Relaxed structures from a DFT study of AlClI2 adsorbed on Al/Cu-terminated η2-CuAl(001) (axes b < c < a)

They can include metastable forms and reference structures, such as a clean host or a free molecule. Learned potentials proposed many of the starting structures, and made any amorphous part.

A slab (Al61ClCu55I2), relaxed in rev-vdW-DF2 with the first 80 atoms held:
119
Lattice="11.861 0 0 -5.7262 10.3872 0 0 0 27.5" pbc="T T F"
Al 3.222 1.439 6
Cu 5.719 1.651 6.026
Al -0.295 3.516 6
Cu 2.202 3.728 6.026
Al 8.048 5.594 6
Cu -1.315 5.806 6.026
Al 4.531 7.671 6
Cu 7.028 7.883 6.026
Al 1.013 9.749 6
Cu 3.511 9.961 6.026
Al 8.217 1.863 6.053
Al 4.699 3.94 6.053
Al 1.182 6.018 6.053
Al -2.335 8.095 6.053
Al 6.008 10.173 6.053
Cu 1.074 1.818 7.314
Cu 9.417 3.895 7.314
Cu 5.9 5.973 7.314
Cu 2.382 8.05 7.314
Cu -1.135 10.128 7.314
Cu 10.333 1.429 7.399
Cu 6.815 3.507 7.399
Cu 3.298 5.584 7.399
Cu -0.219 7.662 7.399
Cu -3.737 9.739 7.399
Al 5.745 1.694 8.638
Al 2.228 3.772 8.638
Al -1.29 5.849 8.638
Al 7.054 7.926 8.638
Al 3.536 10.004 8.638
Al 2.954 0.985 8.86
Al -0.563 3.063 8.86
Al 7.78 5.14 8.86
Al 4.263 7.217 8.86
Al 0.745 9.295 8.86
Al 0.163 0.276 9.083
Al 8.507 2.353 9.083
Al 4.989 4.431 9.083
Al 1.472 6.508 9.083
Al -2.046 8.586 9.083
Cu 7.436 0.541 10.321
Cu 3.919 2.618 10.321
Cu 0.401 4.696 10.321
Cu -3.116 6.773 10.321
Cu 5.227 8.851 10.321
Cu 4.834 0.152 10.406
Cu 1.317 2.229 10.406
Cu -2.201 4.307 10.406
Cu 6.143 6.384 10.406
Cu 2.625 8.462 10.406
Al 9.552 0.107 11.668
Cu 0.189 0.319 11.694
Al 2.686 0.531 11.72
Al 6.035 2.185 11.668
Cu 8.532 2.397 11.694
Al -0.832 2.608 11.72
Al 2.517 4.262 11.668
Cu 5.015 4.474 11.694
Al 7.512 4.686 11.72
Al -1 6.34 11.668
Cu 1.497 6.551 11.694
Al 3.995 6.763 11.72
Al -4.518 8.417 11.668
Cu -2.02 8.629 11.694
Al 0.477 8.841 11.72
Cu 7.404 0.486 12.982
Cu 3.886 2.564 12.982
Cu 0.369 4.641 12.982
Cu -3.148 6.718 12.982
Cu 5.195 8.796 12.982
Cu 4.802 0.097 13.067
Cu 1.284 2.175 13.067
Cu -2.233 4.252 13.067
Cu 6.111 6.33 13.067
Cu 2.593 8.407 13.067
Al 0.214 0.362 14.305
Al 8.557 2.44 14.305
Al 5.04 4.517 14.305
Al 1.523 6.595 14.305
Al -1.995 8.672 14.305
Al 5.787 1.766 14.533
Al 2.266 3.837 14.539
Al -1.246 5.92 14.532
Al 7.103 7.979 14.541
Al 3.56 10.074 14.54
Al 7.827 5.174 14.739
Al 4.287 7.26 14.746
Al 0.751 9.349 14.736
Al 2.984 1.04 14.758
Al -0.531 3.115 14.76
Cu 3.219 5.454 16.045
Cu 10.254 1.287 16.076
Cu 6.727 3.38 16.072
Cu -0.29 7.521 16.074
Cu 5.485 9.285 16.119
Cu -3.822 9.603 16.07
Cu 7.714 0.983 16.192
Cu 4.185 3.072 16.198
Cu 0.67 5.148 16.2
Cu -2.868 7.229 16.188
Al 0.587 0.991 17.136
Al 8.93 3.091 17.112
Al 5.418 5.192 17.143
Al -1.609 9.312 17.111
Cu 7.86 5.321 17.233
Al 1.928 7.247 17.157
Cu 4.366 7.392 17.235
Cu 0.861 9.451 17.224
Cu 3.052 1.149 17.259
Al 5.534 1.307 17.311
Cu -0.469 3.226 17.261
Al 2.008 3.4 17.332
Al -1.526 5.479 17.309
Al 6.854 7.614 17.481
Al 3.352 9.685 17.46
Al 4.483 7.832 19.534
Cl 3.761 10.048 19.761
I 7.093 8.246 20.174
I 3.31 6.436 21.284

A slab (Al61ClCu55I2), relaxed in rev-vdW-DF2 with the first 80 atoms held:
119
Lattice="11.861 0 0 -5.7262 10.3872 0 0 0 27.5" pbc="T T F"
Al 3.222 1.439 6
Cu 5.719 1.651 6.026
Al -0.295 3.516 6
Cu 2.202 3.728 6.026
Al 8.048 5.594 6
Cu -1.315 5.806 6.026
Al 4.531 7.671 6
Cu 7.028 7.883 6.026
Al 1.013 9.749 6
Cu 3.511 9.961 6.026
Al 8.217 1.863 6.053
Al 4.699 3.94 6.053
Al 1.182 6.018 6.053
Al -2.335 8.095 6.053
Al 6.008 10.173 6.053
Cu 1.074 1.818 7.314
Cu 9.417 3.895 7.314
Cu 5.9 5.973 7.314
Cu 2.382 8.05 7.314
Cu -1.135 10.128 7.314
Cu 10.333 1.429 7.399
Cu 6.815 3.507 7.399
Cu 3.298 5.584 7.399
Cu -0.219 7.662 7.399
Cu -3.737 9.739 7.399
Al 5.745 1.694 8.638
Al 2.228 3.772 8.638
Al -1.29 5.849 8.638
Al 7.054 7.926 8.638
Al 3.536 10.004 8.638
Al 2.954 0.985 8.86
Al -0.563 3.063 8.86
Al 7.78 5.14 8.86
Al 4.263 7.217 8.86
Al 0.745 9.295 8.86
Al 0.163 0.276 9.083
Al 8.507 2.353 9.083
Al 4.989 4.431 9.083
Al 1.472 6.508 9.083
Al -2.046 8.586 9.083
Cu 7.436 0.541 10.321
Cu 3.919 2.618 10.321
Cu 0.401 4.696 10.321
Cu -3.116 6.773 10.321
Cu 5.227 8.851 10.321
Cu 4.834 0.152 10.406
Cu 1.317 2.229 10.406
Cu -2.201 4.307 10.406
Cu 6.143 6.384 10.406
Cu 2.625 8.462 10.406
Al 9.552 0.107 11.668
Cu 0.189 0.319 11.694
Al 2.686 0.531 11.72
Al 6.035 2.185 11.668
Cu 8.532 2.397 11.694
Al -0.832 2.608 11.72
Al 2.517 4.262 11.668
Cu 5.015 4.474 11.694
Al 7.512 4.686 11.72
Al -1 6.34 11.668
Cu 1.497 6.551 11.694
Al 3.995 6.763 11.72
Al -4.518 8.417 11.668
Cu -2.02 8.629 11.694
Al 0.477 8.841 11.72
Cu 7.404 0.486 12.982
Cu 3.886 2.564 12.982
Cu 0.369 4.641 12.982
Cu -3.148 6.718 12.982
Cu 5.195 8.796 12.982
Cu 4.802 0.097 13.067
Cu 1.284 2.175 13.067
Cu -2.233 4.252 13.067
Cu 6.111 6.33 13.067
Cu 2.593 8.407 13.067
Al 0.214 0.362 14.305
Al 8.557 2.44 14.305
Al 5.04 4.517 14.305
Al 1.523 6.595 14.305
Al -1.995 8.672 14.305
Al 5.79 1.76 14.528
Al 2.269 3.841 14.527
Al -1.254 5.92 14.528
Al 7.119 7.993 14.503
Al 3.563 10.093 14.503
Al 7.805 5.189 14.746
Al 0.776 9.34 14.746
Al 2.981 1.033 14.758
Al -0.535 3.109 14.758
Al 4.29 7.264 14.77
Cu 10.247 1.276 16.081
Cu 4.164 3.044 16.143
Cu 6.705 3.381 16.074
Cu 0.656 5.117 16.144
Cu 3.215 5.443 16.07
Cu -0.276 7.504 16.074
Cu 5.472 9.264 16.105
Cu -3.829 9.589 16.081
Cu 7.693 0.976 16.18
Cu -2.859 7.208 16.181
Al 0.579 0.98 17.14
Al 8.914 3.069 17.113
Al -1.615 9.288 17.113
Cu 7.848 5.29 17.237
Cu 0.844 9.427 17.237
Cu 3.042 1.135 17.259
Al 5.516 1.303 17.305
Cu -0.475 3.211 17.259
Al 2.009 3.402 17.324
Al -1.522 5.46 17.306
Cu 4.342 7.352 17.275
Al 6.778 7.485 17.262
Al 3.282 9.549 17.262
Al 5.336 5.04 17.403
Al 1.838 7.106 17.404
Al 4.156 7.032 19.598
I 5.042 4.481 20.09
I 1.495 6.583 20.093
Cl 4.907 8.294 21.147

A slab (Al61ClCu55I2), relaxed in rev-vdW-DF2 with the first 80 atoms held:
119
Lattice="11.861 0 0 -5.7262 10.3872 0 0 0 27.5" pbc="T T F"
Al 3.222 1.439 6
Cu 5.719 1.651 6.026
Al -0.295 3.516 6
Cu 2.202 3.728 6.026
Al 8.048 5.594 6
Cu -1.315 5.806 6.026
Al 4.531 7.671 6
Cu 7.028 7.883 6.026
Al 1.013 9.749 6
Cu 3.511 9.961 6.026
Al 8.217 1.863 6.053
Al 4.699 3.94 6.053
Al 1.182 6.018 6.053
Al -2.335 8.095 6.053
Al 6.008 10.173 6.053
Cu 1.074 1.818 7.314
Cu 9.417 3.895 7.314
Cu 5.9 5.973 7.314
Cu 2.382 8.05 7.314
Cu -1.135 10.128 7.314
Cu 10.333 1.429 7.399
Cu 6.815 3.507 7.399
Cu 3.298 5.584 7.399
Cu -0.219 7.662 7.399
Cu -3.737 9.739 7.399
Al 5.745 1.694 8.638
Al 2.228 3.772 8.638
Al -1.29 5.849 8.638
Al 7.054 7.926 8.638
Al 3.536 10.004 8.638
Al 2.954 0.985 8.86
Al -0.563 3.063 8.86
Al 7.78 5.14 8.86
Al 4.263 7.217 8.86
Al 0.745 9.295 8.86
Al 0.163 0.276 9.083
Al 8.507 2.353 9.083
Al 4.989 4.431 9.083
Al 1.472 6.508 9.083
Al -2.046 8.586 9.083
Cu 7.436 0.541 10.321
Cu 3.919 2.618 10.321
Cu 0.401 4.696 10.321
Cu -3.116 6.773 10.321
Cu 5.227 8.851 10.321
Cu 4.834 0.152 10.406
Cu 1.317 2.229 10.406
Cu -2.201 4.307 10.406
Cu 6.143 6.384 10.406
Cu 2.625 8.462 10.406
Al 9.552 0.107 11.668
Cu 0.189 0.319 11.694
Al 2.686 0.531 11.72
Al 6.035 2.185 11.668
Cu 8.532 2.397 11.694
Al -0.832 2.608 11.72
Al 2.517 4.262 11.668
Cu 5.015 4.474 11.694
Al 7.512 4.686 11.72
Al -1 6.34 11.668
Cu 1.497 6.551 11.694
Al 3.995 6.763 11.72
Al -4.518 8.417 11.668
Cu -2.02 8.629 11.694
Al 0.477 8.841 11.72
Cu 7.404 0.486 12.982
Cu 3.886 2.564 12.982
Cu 0.369 4.641 12.982
Cu -3.148 6.718 12.982
Cu 5.195 8.796 12.982
Cu 4.802 0.097 13.067
Cu 1.284 2.175 13.067
Cu -2.233 4.252 13.067
Cu 6.111 6.33 13.067
Cu 2.593 8.407 13.067
Al 0.214 0.362 14.305
Al 8.557 2.44 14.305
Al 5.04 4.517 14.305
Al 1.523 6.595 14.305
Al -1.995 8.672 14.305
Al 5.789 1.76 14.527
Al 2.266 3.843 14.529
Al -1.225 5.921 14.501
Al 7.064 7.995 14.539
Al 3.583 10.078 14.534
Al 7.81 5.162 14.71
Al 4.279 7.271 14.742
Al 2.982 1.033 14.761
Al -0.538 3.112 14.754
Al 0.776 9.348 14.765
Cu 10.221 1.308 16.094
Cu 6.732 3.358 16.053
Cu 3.241 5.431 16.08
Cu -2.881 7.209 16.098
Cu -0.309 7.515 16.083
Cu -3.824 9.589 16.089
Cu 7.693 0.98 16.182
Cu 4.176 3.047 16.157
Cu 0.657 5.135 16.182
Cu 5.503 9.288 16.2
Al 0.575 1.001 17.117
Al 1.917 7.22 17.109
Al -1.63 9.288 17.145
Cu 7.854 5.29 17.152
Cu 4.389 7.357 17.229
Cu 3.044 1.138 17.263
Al 5.522 1.316 17.318
Cu -0.5 3.224 17.251
Al 1.991 3.383 17.303
Al -1.573 5.426 17.251
Cu 0.838 9.443 17.266
Al 3.318 9.611 17.311
Al 8.857 3.006 17.393
Al 5.366 5.06 17.35
Al 6.85 7.534 17.432
Al 7.446 5.1 19.42
Cl 5.227 4.542 19.713
I 8.573 2.85 20.302
I 7.62 7.464 20.534

A slab (Al61ClCu55I2), relaxed in rev-vdW-DF2 with the first 80 atoms held:
119
Lattice="11.861 0 0 -5.7262 10.3872 0 0 0 27.5" pbc="T T F"
Al 3.222 1.439 6
Cu 5.719 1.651 6.026
Al -0.295 3.516 6
Cu 2.202 3.728 6.026
Al 8.048 5.594 6
Cu -1.315 5.806 6.026
Al 4.531 7.671 6
Cu 7.028 7.883 6.026
Al 1.013 9.749 6
Cu 3.511 9.961 6.026
Al 8.217 1.863 6.053
Al 4.699 3.94 6.053
Al 1.182 6.018 6.053
Al -2.335 8.095 6.053
Al 6.008 10.173 6.053
Cu 1.074 1.818 7.314
Cu 9.417 3.895 7.314
Cu 5.9 5.973 7.314
Cu 2.382 8.05 7.314
Cu -1.135 10.128 7.314
Cu 10.333 1.429 7.399
Cu 6.815 3.507 7.399
Cu 3.298 5.584 7.399
Cu -0.219 7.662 7.399
Cu -3.737 9.739 7.399
Al 5.745 1.694 8.638
Al 2.228 3.772 8.638
Al -1.29 5.849 8.638
Al 7.054 7.926 8.638
Al 3.536 10.004 8.638
Al 2.954 0.985 8.86
Al -0.563 3.063 8.86
Al 7.78 5.14 8.86
Al 4.263 7.217 8.86
Al 0.745 9.295 8.86
Al 0.163 0.276 9.083
Al 8.507 2.353 9.083
Al 4.989 4.431 9.083
Al 1.472 6.508 9.083
Al -2.046 8.586 9.083
Cu 7.436 0.541 10.321
Cu 3.919 2.618 10.321
Cu 0.401 4.696 10.321
Cu -3.116 6.773 10.321
Cu 5.227 8.851 10.321
Cu 4.834 0.152 10.406
Cu 1.317 2.229 10.406
Cu -2.201 4.307 10.406
Cu 6.143 6.384 10.406
Cu 2.625 8.462 10.406
Al 9.552 0.107 11.668
Cu 0.189 0.319 11.694
Al 2.686 0.531 11.72
Al 6.035 2.185 11.668
Cu 8.532 2.397 11.694
Al -0.832 2.608 11.72
Al 2.517 4.262 11.668
Cu 5.015 4.474 11.694
Al 7.512 4.686 11.72
Al -1 6.34 11.668
Cu 1.497 6.551 11.694
Al 3.995 6.763 11.72
Al -4.518 8.417 11.668
Cu -2.02 8.629 11.694
Al 0.477 8.841 11.72
Cu 7.404 0.486 12.982
Cu 3.886 2.564 12.982
Cu 0.369 4.641 12.982
Cu -3.148 6.718 12.982
Cu 5.195 8.796 12.982
Cu 4.802 0.097 13.067
Cu 1.284 2.175 13.067
Cu -2.233 4.252 13.067
Cu 6.111 6.33 13.067
Cu 2.593 8.407 13.067
Al 0.214 0.362 14.305
Al 8.557 2.44 14.305
Al 5.04 4.517 14.305
Al 1.523 6.595 14.305
Al -1.995 8.672 14.305
Al 5.792 1.739 14.544
Al 2.257 3.861 14.51
Al -1.246 5.921 14.533
Al 7.091 7.996 14.532
Al 3.574 10.074 14.531
Al 2.962 1.036 14.742
Al 0.785 9.318 14.726
Al -0.532 3.119 14.757
Al 7.811 5.191 14.76
Al 4.296 7.266 14.762
Cu 10.259 1.289 16.07
Cu 4.183 3.042 16.109
Cu 6.725 3.365 16.078
Cu 3.211 5.44 16.087
Cu -0.335 7.541 16.087
Cu -3.792 9.588 16.051
Cu 7.682 0.995 16.189
Cu 0.661 5.137 16.19
Cu -2.862 7.213 16.17
Cu 5.488 9.293 16.189
Al 0.606 0.976 17.142
Al 8.938 3.075 17.117
Al 5.407 5.146 17.135
Al 1.876 7.244 17.108
Cu 3.052 1.14 17.217
Cu 0.798 9.47 17.203
Cu -0.455 3.21 17.259
Al 2.017 3.372 17.318
Cu 7.869 5.299 17.264
Al -1.516 5.467 17.316
Cu 4.346 7.38 17.262
Al 6.833 7.554 17.326
Al 3.282 9.627 17.302
Al -1.678 9.246 17.407
Al 5.529 1.342 17.451
Al 3.391 1.129 19.533
Cl 5.598 1.874 19.771
I -2.104 8.883 20.167
I 2.017 2.404 21.236

A slab (Al61ClCu55I2), relaxed in rev-vdW-DF2 with the first 80 atoms held:
119
Lattice="11.861 0 0 -5.7262 10.3872 0 0 0 27.5" pbc="T T F"
Al 3.222 1.439 6
Cu 5.719 1.651 6.026
Al -0.295 3.516 6
Cu 2.202 3.728 6.026
Al 8.048 5.594 6
Cu -1.315 5.806 6.026
Al 4.531 7.671 6
Cu 7.028 7.883 6.026
Al 1.013 9.749 6
Cu 3.511 9.961 6.026
Al 8.217 1.863 6.053
Al 4.699 3.94 6.053
Al 1.182 6.018 6.053
Al -2.335 8.095 6.053
Al 6.008 10.173 6.053
Cu 1.074 1.818 7.314
Cu 9.417 3.895 7.314
Cu 5.9 5.973 7.314
Cu 2.382 8.05 7.314
Cu -1.135 10.128 7.314
Cu 10.333 1.429 7.399
Cu 6.815 3.507 7.399
Cu 3.298 5.584 7.399
Cu -0.219 7.662 7.399
Cu -3.737 9.739 7.399
Al 5.745 1.694 8.638
Al 2.228 3.772 8.638
Al -1.29 5.849 8.638
Al 7.054 7.926 8.638
Al 3.536 10.004 8.638
Al 2.954 0.985 8.86
Al -0.563 3.063 8.86
Al 7.78 5.14 8.86
Al 4.263 7.217 8.86
Al 0.745 9.295 8.86
Al 0.163 0.276 9.083
Al 8.507 2.353 9.083
Al 4.989 4.431 9.083
Al 1.472 6.508 9.083
Al -2.046 8.586 9.083
Cu 7.436 0.541 10.321
Cu 3.919 2.618 10.321
Cu 0.401 4.696 10.321
Cu -3.116 6.773 10.321
Cu 5.227 8.851 10.321
Cu 4.834 0.152 10.406
Cu 1.317 2.229 10.406
Cu -2.201 4.307 10.406
Cu 6.143 6.384 10.406
Cu 2.625 8.462 10.406
Al 9.552 0.107 11.668
Cu 0.189 0.319 11.694
Al 2.686 0.531 11.72
Al 6.035 2.185 11.668
Cu 8.532 2.397 11.694
Al -0.832 2.608 11.72
Al 2.517 4.262 11.668
Cu 5.015 4.474 11.694
Al 7.512 4.686 11.72
Al -1 6.34 11.668
Cu 1.497 6.551 11.694
Al 3.995 6.763 11.72
Al -4.518 8.417 11.668
Cu -2.02 8.629 11.694
Al 0.477 8.841 11.72
Cu 7.404 0.486 12.982
Cu 3.886 2.564 12.982
Cu 0.369 4.641 12.982
Cu -3.148 6.718 12.982
Cu 5.195 8.796 12.982
Cu 4.802 0.097 13.067
Cu 1.284 2.175 13.067
Cu -2.233 4.252 13.067
Cu 6.111 6.33 13.067
Cu 2.593 8.407 13.067
Al 0.214 0.362 14.305
Al 8.557 2.44 14.305
Al 5.04 4.517 14.305
Al 1.523 6.595 14.305
Al -1.995 8.672 14.305
Al 5.786 1.767 14.531
Al 2.295 3.844 14.504
Al -1.277 5.912 14.544
Al 7.096 7.995 14.529
Al 3.581 10.069 14.531
Al 7.782 5.188 14.727
Al 2.985 1.04 14.755
Al -0.516 3.095 14.758
Al 4.289 7.27 14.762
Al 0.775 9.346 14.755
Cu 10.227 1.308 16.052
Cu 6.767 3.347 16.081
Cu 0.636 5.127 16.105
Cu 3.212 5.439 16.087
Cu -0.297 7.516 16.065
Cu -3.825 9.604 16.071
Cu 7.697 0.97 16.157
Cu 4.183 3.058 16.187
Cu -2.837 7.205 16.18
Cu 5.486 9.291 16.19
Al 0.561 0.996 17.145
Al 5.441 5.138 17.107
Al 1.887 7.21 17.147
Al -1.621 9.307 17.117
Cu 7.913 5.271 17.207
Cu 3.033 1.148 17.253
Al 5.522 1.309 17.314
Cu -0.474 3.218 17.254
Al 1.98 3.392 17.294
Cu 4.362 7.366 17.263
Al 6.847 7.521 17.299
Cu 0.841 9.446 17.259
Al 3.314 9.629 17.326
Al 8.9 2.99 17.41
Al -1.489 5.489 17.466
Al -0.674 3.323 19.592
I 8.674 2.367 20.111
I -0.949 5.999 20.135
Cl 0.623 2.508 21.081
